Computed values

silicon vacancy close to the Si(001)/Si₃N₄ interface, 3.8 Å deep on the Si side of interface 2, 4 Si bonds at the site by HISS (remark: one site in one model; includes a wider rearrangement of the stack; the same calculation in HSE06 missed its lab check) → effective correlation energy U (negative for negative-U behavior), charge state -1 0.69 eV
C at an interstitial site near the interface between (112̄0)-oriented 4H-SiC and its SiO₂ overlayer, at a depth of 4.7 Å in amorphous SiO₂ from interface 1, first shell of 2 O + 1 Si for defect charge +2 and 1 O + 2 Si for -2 by HISS (remark: one site in one model; includes a wider rearrangement of the stack; not converged with the cell's size; the same calculation in HSE06 missed its lab check) → effective correlation energy U (negative for negative-U behavior), charge state -1 1.43 eV
interstitial O near the a-HfO₂/a-InGaZn₄O₇ interface, 1.2 Å deep in the amorphous HfO₂ measured from interface #1, number of bonds: 2 to O for charge +2 e, 2 to Hf and 1 to Zn for charge -2 e by HSE (remark: one site in one model; the defect moves or rebonds away from this site; its depth differs with its charge; this method missed its lab check) → effective correlation energy U (negative for negative-U behavior), charge state +1 -1.23 eV
O vacancy near the monoclinic-HfO₂(001)/amorphous-SiO₂ interface, interface 2, 3.5 Å deep in monoclinic HfO₂, 3 bonds to Hf by TASK (remark: one site in one model; the same calculation in HSE06 missed its lab check) → effective correlation energy U (negative for negative-U behavior), charge state -1 0.12 eV
molecular O₂ interstitial defect in amorphous InGaO (In/Ga = 3/1), at a site beside a void where it rests at charge 0 as a triplet O2 molecule, with O bonded to In at 2.64 Å, and O bonded to In at 2.51 Å, In at 2.51 Å by HISS (remark: a learned potential made the glass; not checked against measurements, and a related check on crystals missed; one site in one model; includes a lasting rearrangement of the glass) → defect correlation energy U_eff 1.36 eV
self-trapped holes (a peroxide at charge +2) in amorphous In-Ga oxide (In:Ga = 1:1), on atoms within a few Å of an O site at the top of the valence band, originally bonded to In at 2.04 Å, In at 2.10 Å, In at 2.11 Å by r²SCAN (remark: a learned potential made the glass; not checked against measurements, and a related check on crystals missed; a single hole may be bound too weakly; one site in one model) → defect correlation energy U_eff 0.00 eV
V_O near the a-HfO₂/a-In₃GaZn₂O₈ interface, z = 2.9 Å into a-In₃GaZn₂O₈ (z = 0 at interface 1), bonding neighbors: 2 Ga, 2 In by HSE (remark: one site in one model; includes a wider rearrangement of the stack; not converged with the cell's size; a charge may be bound only by the small cell; a lower structure may be missing; this method missed its lab check) → effective correlation energy U (negative for negative-U behavior), charge state +1 -0.55 eV
substitutional N at the O site in a-InGaZnO with In:Ga:Zn = 1:3:2, in place of an O atom that had two Ga neighbors at 1.82 and 1.83 Å and one Zn neighbor at 1.99 Å by HSE06 (relaxed in HSE06) (remark: a learned potential made the glass; not checked against measurements, and a related check on crystals missed; one site in one model) → defect correlation energy U_eff 0.02 eV
amorphous indium gallium zinc oxide (In:Ga:Zn = 1:4:1 in atomic ratio) with interstitial oxygen, where at net charge 0 the defect is a peroxide dumbbell, its two O ends bound to Ga at 1.95/2.09 Å and 1.92/1.96 Å respectively by HISS (remark: a learned potential made the glass; not checked against measurements, and a related check on crystals missed; a single hole may be bound too weakly; one site in one model) → defect correlation energy U_eff -0.13 eV
a Ga vacancy near the interface of Al2O3 on GaN(0001), 6.1 Å into the GaN from interface 1, the Ga face, (0001), of GaN against Al2O3, at a site bonded to 4 N by r²SCAN (remark: one site in one model; a broken-symmetry spin state; the same calculation in HSE06 missed its lab check) → effective correlation energy U (negative for negative-U behavior), charge state 0 0.90 eV
V_O near the a-SiO₂/a-InGaZnO₄ interface, z = 1.5 Å into a-SiO₂ (z = 0 at interface 2), bonding neighbors: 2 Si by TASK (remark: one site in one model; includes a wider rearrangement of the stack; the carrier is trapped on other atoms nearby; a lower state of another sort isn't counted; not converged with the cell's size; the same calculation in HSE06 missed its lab check) → effective correlation energy U (negative for negative-U behavior), charge state +1 -2.02 eV
interstitial H near the interface of pseudomorphic Si on Si0.75Ge0.25(001), bonded to 2 Si (charge +1) or 1 Si (charge -1), 1.3 Å into Si from interface 1 by HSE (remark: one site in one model; this method missed its lab check) → effective correlation energy U (negative for negative-U behavior), charge state 0 -0.24 eV
oxygen vacancy (V_O) in the vicinity of the SiO₂/GaN(11̄00) interface, z = 5.4 Å into a-SiO₂ (z = 0 at interface 2), bonding neighbors: 2 Si by r²SCAN (remark: one site in one model; the same calculation in HSE06 missed its lab check) → effective correlation energy U (negative for negative-U behavior), charge state +1 -0.63 eV
self-trapped holes (a peroxide at charge +2) in amorphous In-Ga-Zn oxide (In:Ga:Zn = 3:2:1), on atoms within a few Å of an O site at the top of the valence band, originally bonded to Zn at 1.90 Å, In at 2.08 Å, In at 2.10 Å by r²SCAN (remark: a learned potential made the glass; not checked against measurements, and a related check on crystals missed; a single hole may be bound too weakly; one site in one model) → defect correlation energy U_eff -0.23 eV
substitutional N at the O site in a-InGaZnO with In:Ga:Zn = 4:1:1, original O-site coordination: 1 Zn + 3 In at 2.02, 2.16, 2.16 and 2.39 Å, respectively by DD-PBE0 (remark: a learned potential made the glass; not checked against measurements, and a related check on crystals missed; a single hole may be bound too weakly; one site in one model) → defect correlation energy U_eff 0.19 eV
N on O's site in amorphous In-Zn oxide (In:Zn = 1:5), at an O site originally bonded to Zn at 1.96 Å, Zn at 1.99 Å, Zn at 2.01 Å, Zn at 2.09 Å by HISS (remark: a learned potential made the glass; not checked against measurements, and a related check on crystals missed; a single hole may be bound too weakly; one site in one model) → defect correlation energy U_eff -0.21 eV
interstitial O in amorphous InGaZnO4 of low density (5.24 g/cm³), at a site where it rests at charge 0 as a peroxide ion, with O bonded to Ga at 1.93 Å, In at 2.14 Å, and O bonded to In at 2.24 Å, Zn at 2.31 Å, In at 2.31 Å by r²SCAN (remark: a learned potential made the glass; not checked against measurements, and a related check on crystals missed; a single hole may be bound too weakly; one site in one model) → defect correlation energy U_eff -0.16 eV
interstitial O in amorphous In-Ga-Zn oxide (In:Ga:Zn = 2:1:1), at a site where it rests at charge 0 as a peroxide ion, with O bonded to In at 2.25 Å, In at 2.30 Å, In at 2.63 Å, and O bonded to In at 2.18 Å, In at 2.29 Å, In at 2.30 Å by HSE06 (relaxed in HSE06) (remark: a learned potential made the glass; not checked against measurements, and a related check on crystals missed; one site in one model; includes a lasting rearrangement of the glass) → defect correlation energy U_eff -0.76 eV
interstitial H near the a-Al₂O₃/a-In₃GaZn₂O₈ interface, 0.5 Å deep in the amorphous In₃GaZn₂O₈ measured from interface #1, number of bonds: 1 to O for charge +1 e, 1 to In and 1 to Zn for charge -1 e by r²SCAN (remark: one site in one model; its depth differs with its charge; the same calculation in HSE06 missed its lab check) → effective correlation energy U (negative for negative-U behavior), charge state 0 -3.44 eV
•Si≡Si_3 centre near the interface of Si(001)/SiO₂/La:HfO₂, in the silicon layer, 0.7 Å away from interface 4 with SiO₂, bottom (001) face by HISS (remark: one site in one model; the same calculation in HSE06 failed its lab check) → effective correlation energy U (negative for negative-U behavior), charge state 0 1.14 eV
self-trapped holes (a peroxide at charge +2) in amorphous In-Ga-Zn oxide (In:Ga:Zn = 5:1:3), on atoms within a few Å of an O site at the top of the valence band, originally bonded to Zn at 1.95 Å, Zn at 2.05 Å, In at 2.15 Å, In at 2.19 Å by HSE06 (relaxed in HSE06) (remark: a learned potential made the glass; not checked against measurements, and a related check on crystals missed; one site in one model) → defect correlation energy U_eff -1.09 eV
SiO2 on Si(110) (model 2), Si dangling bond (backed by three Si, a centre of the Pb family) near the interface, 1.2 Å into the Si from interface 1 by r²SCAN (remark: one site in one model; the same calculation in HSE06 failed its lab check) → effective correlation energy U (negative for negative-U behavior), charge state 0 0.86 eV
silicon vacancy close to the Si(001)/HfO₂ interface, in Si, 1.7 Å from interface 1 (upper Si(001) face in contact with HfO₂), site coordinated by 4 Si by r²SCAN (remark: one site in one model; includes a wider rearrangement of the stack; not converged with the cell's size; the same calculation in HSE06 missed its lab check) → effective correlation energy U (negative for negative-U behavior), charge state +1 0.82 eV, effective correlation energy U (negative for negative-U behavior), charge state 0 -0.33 eV
interstitial H near the interface of amorphous Al2O3 on amorphous InGaZnO4, 4.5 Å into the amorphous InGaZnO4 from interface 1, bonded to 1 O at charge +1, bonded to 1 Ga at charge -1 by HISS (remark: one site in one model; the H stays a proton, with its electrons on the stack's own atoms; its depth differs with its charge; the same calculation in HSE06 missed its lab check) → effective correlation energy U (negative for negative-U behavior), charge state 0 -2.35 eV
N on O's site in amorphous In-Ga-Zn oxide (In:Ga:Zn = 2:2:1), at an O site originally bonded to In at 2.05 Å, In at 2.07 Å, In at 2.14 Å by r²SCAN (remark: a learned potential made the glass; not checked against measurements, and a related check on crystals missed; a single hole may be bound too weakly; one site in one model) → defect correlation energy U_eff 0.00 eV
defect of charge +2 consisting of holes self-trapped as a peroxide in an amorphous oxide of indium, gallium and zinc in the atomic ratio 10:1:1, on atoms at most a few Å from an O site at the VB maximum, starting In–O bond distances 2.04/2.06/2.11 Å by r²SCAN (remark: a learned potential made the glass; not checked against measurements, and a related check on crystals missed; a single hole may be bound too weakly; one site in one model; the holes would rather be in the valence band) → defect correlation energy U_eff -0.39 eV
one N atom replacing one O atom in amorphous Ga-Zn oxide (Ga:Zn atomic ratio 2:1), in place of an O atom that had two Ga neighbors at 1.81 and 1.88 Å and one Zn neighbor at 1.99 Å by DD-PBE0 (remark: a learned potential made the glass; not checked against measurements, and a related check on crystals missed; a single hole may be bound too weakly; one site in one model) → defect correlation energy U_eff 0.85 eV
interstitial H near the a-HfO₂/a-Al₂O₃ interface, 4.5 Å inside a-HfO₂ from interface 2, coordinated by 1 O (q = +1) or 2 Hf (q = -1) by TASK (remark: one site in one model; the H stays a proton, with its electrons on the stack's own atoms; not converged with the cell's size; the same calculation in HSE06 missed its lab check) → effective correlation energy U (negative for negative-U behavior), charge state 0 -3.38 eV
amorphous indium zinc oxide (In:Zn = 5:1) with self-trapped holes forming a peroxide defect of charge +2, on atoms within a few angstroms of one oxygen site at the valence band top, originally bonded to zinc at 1.87 and 1.88 Å and indium at 2.07 Å by DD-PBE0 (remark: a learned potential made the glass; not checked against measurements, and a related check on crystals missed; a single hole may be bound too weakly; one site in one model) → defect correlation energy U_eff -0.45 eV
interstitial O in amorphous In-Ga oxide (In:Ga = 1:2), at a site where it rests at charge 0 as a peroxide ion, with O bonded to Ga at 2.00 Å, In at 2.27 Å, and O bonded to Ga at 1.91 Å, Ga at 2.02 Å by HSE06 (relaxed in HSE06) (remark: a learned potential made the glass; not checked against measurements, and a related check on crystals missed; one site in one model) → defect correlation energy U_eff -0.12 eV
one N atom replacing one O atom in amorphous In-Zn oxide (In:Zn atomic ratio 2:1), on a host O site, original nearest neighbours Zn (1.96 Å), Zn (2.04 Å), In (2.13 Å) and In (2.20 Å) by r²SCAN (remark: a learned potential made the glass; not checked against measurements, and a related check on crystals missed; a single hole may be bound too weakly; one site in one model) → defect correlation energy U_eff 0.41 eV
H_i near the SiO₂/Si₀.₇₅Ge₀.₂₅(110) interface, Si₀.₇₅Ge₀.₂₅ strained to Si, 8.5 Å into Si₀.₇₅Ge₀.₂₅ from interface 2, Si coordination 2 (charge +1) and 1 (charge -1) by HSE (remark: one site in one model; this method missed its lab check) → effective correlation energy U (negative for negative-U behavior), charge state 0 -0.48 eV